{"formula": "gamma-TiAl", "sg": "P4/mmm", "xc": "DFT-LDA", "near-Fermi-level density of states (DOS, window half-width ≈ 0.2 eV) [states/eV per atom]": 0.949, "Fermi velocity averaged over the Fermi surface [10⁵ m/s]": 3.538}